First-principles data

## orthorhombic perovskite LaScO3 (1 2 1)
r²SCAN+rVV10 results
surface energy per unit area: 1.5 J/m2

## NdCu4Ag (F-43m), (211) surface
r²SCAN+rVV10 results
surface energy per unit area: 1.7 J/m2

## tetragonal MgBeTe2 (1 1 4) (I-42d, No. 122)
r2SCAN results
surface energy per unit area: 0.5 J/m2

## tetragonal Mg15CrS16 (1 0 3) (I4/mmm, No. 139)
r2SCAN results
surface energy per unit area: 0.7 J/m2

## hexagonal Zr5BSb3 (10-10) (P63/mcm, No. 193)
r2SCAN results
surface energy per unit area: 1.2 J/m2

## orthorhombic La2NiSn4 (0 1 3) (Amm2, No. 38), spin-paired calculation
r2SCAN results
surface energy per unit area: 0.9 J/m2

## tetragonal ordered Ta0.625Nb0.375 (1 0 2) (P4/mmm, No. 123)
r2SCAN results
surface energy per unit area: 2.6 J/m2

## cubic Lu2Ni21B6 (1 0 0) (Fm-3m, No. 225), spin-paired calculation
RPBE results
surface energy per unit area: 1.9 J/m2